- wurtzite GaN with La on 33.3% of the cation sites, (0001) film at 0% biaxial strain, one quasi-random Ga32La16N48 cell: r2SCAN+rVV10 effective coordination number of Ga 3.9, mean bond length of Ga 1.981 Å, effective coordination number of La 4.0, mean bond length of La 2.376 Å, effective coordination number of N 3.2, mean bond length of N 2.018 Å